Calculated properties

When SrTiPd₆ (No. 123) is calculated with r²SCAN, the electron occupation of the 3d subshell per titanium atom is 2.6, the mean energy of the filled titanium 3d states measured from the Fermi level is -2.61 eV, the electron occupation of the 4d subshell per palladium atom is 9.4 and the mean energy of the filled palladium 4d states measured from the Fermi level is -2.64 eV.